| Compound | Space group | System | Functional | Remark | Result |
|---|---|---|---|---|---|
| (100) barite-type KBF₄ surface | - | 4.3 Å film | PBEsol | - | surface energy per unit area 0.13 J/m^2 |
| (100) LaVO₄ surface | P4/nbm, No. 125 | 5.7 Å film | LDA | - | EA 4.05 eV |
| (100) ZrAu₃ surface | Pmmn, No. 59 | 4.8 Å film | PBEsol | - | surface energy per unit area 1.28 J/m^2 |
| thortveitite-type Zn₂V₂O₇ | - | Co on the vanadium site (Co(V)), 25% Co | HSEsol | - | calculated largest Eg near the Fermi energy 2.396 eV; calculated E_gap (HOMO-LUMO) 2.396 eV |
| AuZn₄Ga | P4/mmm, No. 123 | - | PBEsol | without LO-TO splitting | highest optical phonon frequency at Γ 204 cm^-1 |
| MoSSe | R3m | sheet, 2 layers | LDA | doubtful | average electron effective mass 0.69 m₀ |
| HfSb | P2₁3, No. 198 | Nb on the Hf site (NbHf), 1 in 16 | optB88-vdW | - | average DOS within approximately ±0.4 eV of the Fermi level 0.415 states/eV per atom |
| Mg₂Si₂PAs₃ | P1, No. 1 | - | r²SCAN | - | volume 22.7 Å3/atom |
| InGaS2 | P63mc | sheet, 2 layers | r2SCAN+D3(BJ) | - | calculated band gap 1.87 eV |
| FeIr₃ | Pm-3m, No. 221 | Sn on the Ir site (SnIr), 1 in 24 | r²SCAN | - | substitution energy E_sub 0.33 eV |
| (010) In₅PAs₃Sb surface | Imm2, No. 44 | 8.7 Å film | HSEsol | - | calculated band gap 1.21 eV |
| ZrCoZn | P-62m | - | MACE-MPA-0 (machine-learned potential) | - | Voigt–Reuss–Hill shear modulus 43.29 GPa; Hill-averaged Young's modulus 116.8 GPa; elastic stiffness c11 173.7 GPa; elastic stiffness c12 96.92 GPa; elastic stiffness c13 113.5 GPa; elastic stiffness c33 167.8 GPa |